DFT results

BAlIn$_{2}$N$_{3}$P (Amm2) by DFT (PBEsol) => formation enthalpy -0.30 eV atom⁻¹